First-principles data

| Crystal | Symmetry | System | Theory | Result |
|---|---|---|---|---|
| orthorhombic NbSbTi2 | #40 | -2.25% biaxial strain in the (001) plane | WC | electronic DOS in a window of about ±0.2 eV centered on the Fermi energy 1.256 states/eV per atom |
| TiRuRhAl | F-43m | +2.4% biaxial strain in the (110) plane | HSE06 | energy difference ΔE with respect to the unstrained lattice 20.67 meV/atom; average in-plane normal stress (+ tensile, − compressive) 10.22 GPa |